Simulation summary

bare W(110), reaction Hf(NMe2)4 → C8H23HfN4* + H* (by C-H scission; Hf(NMe2)4 = tetrakis(dimethylamido)hafnium) at a full inhibitor layer of chlorotrimethylsilane (bound by SiMe3Cl → SiC3H9* + Cl*; 2.0 per nm²), 1.48 nm² cell by r2SCAN+rVV10 (remark: the inhibitors move aside, over an unknown barrier) => Bader charge of the reacting W atom at the transition state 0.15 e, Bader charge of the reacting C atom at the transition state 0.47 e, Bader charge of the reacting H atom at the transition state -0.34 e